Simulation summary

compound & symmetry & theory & result \\
\hline
FrLiSO3·2H2O & Cm & DFT-r2SCAN & nearest neighbours (H–O) 0.98 Å; nearest neighbours (S–O) 1.53 Å; nearest neighbours (Li–O) 1.94 Å; nearest neighbours (Fr–O) 3.13 Å \\
Sr2CaP2 & Ibam & r²SCAN+rVV10 & nearest neighbours (Ca–P) 2.83 Å; nearest neighbours (Sr–P) 3.00 Å \\
Pd8AsP2 & Cm & DFT-r2SCAN & nearest neighbours (Pd–P) 2.37 Å; nearest neighbours (Pd–As) 2.55 Å \\
Sr2Mg5Ag4 & Immm & DFT-r2SCAN & nearest neighbours (Mg–Ag) 2.77 Å; nearest neighbours (Sr–Ag) 3.14 Å \\
C2H5NaO6P2Zn & P2_1/c & r²SCAN+rVV10 & nearest neighbours (H–O) 1.01 Å; nearest neighbours (H–C) 1.09 Å; nearest neighbours (P–O) 1.51 Å; nearest neighbours (Zn–O) 1.92 Å; nearest neighbours (Na–O) 2.28 Å \\
RaNH & I4mm & DFT-r2SCAN & nearest neighbours (N–H) 1.04 Å; nearest neighbours (Ra–N) 2.63 Å \\
Ta2MnCo9 & P4/mmm & DFT-r2SCAN & nearest neighbours (Co–Co) 2.54 Å; nearest neighbours (Mn–Co) 2.54 Å; nearest neighbours (Ta–Co) 2.54 Å \\
Co2FeSe4 & C2/m & DFT-r2SCAN & nearest neighbours (Co–Se) 2.35 Å; nearest neighbours (Fe–Se) 2.52 Å \\
RbK2Al3F12 & R-3m & DFT-r2SCAN & nearest neighbours (Al–F) 1.74 Å; nearest neighbours (K–F) 2.60 Å; nearest neighbours (Rb–F) 2.69 Å \\
BaMnP2S8 & P-3 & DFT-r2SCAN & nearest neighbours (P–S) 2.00 Å; nearest neighbours (Mn–S) 2.37 Å; nearest neighbours (Ba–S) 3.42 Å \\
C18H4F10O6 & Aea2 & r²SCAN+rVV10 & nearest neighbours (C–H) 1.08 Å; nearest neighbours (C–C) 1.20 Å; nearest neighbours (C–O) 1.20 Å; nearest neighbours (C–F) 1.33 Å \\
Sr2IO6 & P4/mnc & DFT-r2SCAN & nearest neighbours (I–O) 1.86 Å; nearest neighbours (Sr–O) 2.61 Å \\
Rb2Cu2MnTe4 & C2/m & r²SCAN+rVV10 & nearest neighbours (Cu–Te) 2.53 Å; nearest neighbours (Cu–Mn) 2.74 Å; nearest neighbours (Rb–Te) 3.65 Å \\
ordered Rb0.5Li0.5BBr4 & R-3 & r²SCAN+rVV10 & nearest neighbours (B–Br) 2.01 Å; nearest neighbours (Li–Br) 2.77 Å; nearest neighbours (Rb–Br) 3.66 Å \\
KNaCuP & P2_1/m & DFT-r2SCAN & nearest neighbours (Cu–P) 2.23 Å; nearest neighbours (Na–P) 3.01 Å; nearest neighbours (K–Na) 3.20 Å \\
MgFeSb & P4/nmm & DFT-r2SCAN & nearest neighbours (Fe–Sb) 2.73 Å; nearest neighbours (Mg–Sb) 2.89 Å \\